Calculated properties

Co4Pd (Immm) was studied in EAM (force field) (remark: without LO-TO splitting), where its maximum zone-center phonon frequency (no LO-TO splitting) equals 284 1/cm.

A neutral missing hafnium atom in C14 Al2Hf (36-atom host supercell) was studied in r2SCAN meta-GGA, where its near-Fermi-level density of states (DOS, window half-width ≈ 0.4 eV) equals 0.324 states/eV per atom.

The (11-20) surface of WC-type NNb (4.4-Å-thick slab) was studied in r²SCAN+rVV10, where its WF equals 3.9 eV. As measured, NNb (phase not stated) has a work function of 3.92 eV.

Neutral interstitial oxygen in layered CoLiO2 (R-3m) (biaxially strained by +2% in the (0001) plane, supercell of 28 atoms, pure-element chemical potentials) was studied in r2SCAN meta-GGA (remark: doubtful: it includes the strain energy of another functional's geometry), where its E_f equals 1.5 eV.